Computed values

According to r2SCAN, anhydrite (calcium sulfate) [#63] (-0.8% uniaxial strain along [100]) has a maximum first-shell bond length around sulfur of 1.479 Å and a mean transverse strain ε_trans of 0.114 %. At the r2SCAN level, CdHg3STe3 [Amm2] (-0.8% biaxial strain in the (001) plane) shows a maximum first-shell bond length around sulfur of 2.629 Å and an out-of-plane strain ε⊥ for the (001) orientation of 1.126 %. At the r2SCAN level, ordered Cu2ZrSe1.5S1.5 [#8] (-1.5% biaxial strain in the (001) plane) shows a maximum first-shell bond length around sulfur of 2.805 Å and an out-of-plane strain ε⊥ for the (001) orientation of 1.356 %. According to PBEsol, ordered Cu2Sn0.5Ge0.5S3 [#8] (+2% biaxial strain in the (100) plane) has a maximum first-shell bond length around sulfur of 2.550 Å and an out-of-plane strain ε⊥ for the (100) orientation of -1.438 %. At the r2SCAN level, Cs2P2SO5 [#44] (-1% biaxial strain in the (001) plane) shows a maximum first-shell bond length around sulfur of 2.137 Å and an out-of-plane strain ε⊥ for the (001) orientation of 0.814 %. According to HSE06, ordered CdS0.25Se0.75 [#6] (-1.6% biaxial strain in the (001) plane) has a maximum first-shell bond length around sulfur of 2.563 Å and an out-of-plane strain ε⊥ for the (001) orientation of 1.715 %. According to r2SCAN, ordered MgS0.25Te0.75 [#8] (+1% biaxial strain in the (001) plane) has a maximum first-shell bond length around sulfur of 2.570 Å and an out-of-plane strain ε⊥ for the (001) orientation of -1.180 %. At the r2SCAN+D3(BJ) level, PdPtSn2S8 [#2] (+1.2% biaxial strain in the (100) plane) shows a maximum first-shell bond length around sulfur of 2.572 Å and an out-of-plane strain ε⊥ for the (100) orientation of -1.039 %. According to r2SCAN, Sc2S2Te [#71] (+4.5% biaxial strain in the (100) plane) has a maximum first-shell bond length around sulfur of 2.692 Å and an out-of-plane strain ε⊥ for the (100) orientation of -2.100 %. According to r2SCAN, BaScLiSSe2 [#63] has a maximum first-shell bond length around sulfur of 2.636 Å. At the r2SCAN level, Mg2Zn2STe3 [Pmm2] (+1% uniaxial strain along [100]) shows a maximum first-shell bond length around sulfur of 2.485 Å and a mean transverse strain ε_trans of -0.286 %. According to r2SCAN, TlHfS2Cl [#11] (-1.5% uniaxial strain along [010]) has a maximum first-shell bond length around sulfur of 2.591 Å and a mean transverse strain ε_trans of 0.383 %.